{"formula": "Cs2AgBiCl6 double perovskite", "sg": "Fm-3m", "case": "conduction electrons", "xc": "r2SCAN with spin–orbit coupling", "thermoelectric power (TEP) at 600 K with doping of 1e+18 per cubic centimetre [uV/K]": -652, "thermoelectric power (TEP) at 600 K with doping of 1e+19 per cubic centimetre [uV/K]": -454, "thermoelectric power (TEP) at 600 K with doping of 1e+20 per cubic centimetre [uV/K]": -261, "thermoelectric power (TEP) at 600 K with doping of 1e+21 per cubic centimetre [uV/K]": -82}
{"formula": "Fe5 Ni4", "sg": "I4/mmm", "xc": "r2SCAN meta-GGA", "pressure shift rate of the highest-frequency vibrational mode [cm-1/GPa]": 2.9, "mode Grüneisen parameter of the highest-frequency phonon": 1.87, "min. Grüneisen γ (modes ≥ 50 cm-1)": 1.23, "K0 [GPa]": 186}
{"formula": "face-centered cubic Pt", "expt.": "resistivity 9.8 μΩ cm (293 K, conductivity)", "xc": "r2SCAN meta-GGA", "room-temperature resistivity [μΩ·cm]": 9.3}
{"formula": "Ba2CaB6O12", "sg": "R-3", "case": "holes", "xc": "r2SCAN with spin–orbit coupling", "thermoelectric power (TEP) at 300 K with doping of 1e+18 per cubic centimetre [uV/K]": 731, "thermoelectric power (TEP) at 300 K with doping of 1e+19 per cubic centimetre [uV/K]": 532, "thermoelectric power (TEP) at 300 K with doping of 1e+20 per cubic centimetre [uV/K]": 334, "thermoelectric power (TEP) at 300 K with doping of 1e+21 per cubic centimetre [uV/K]": 131}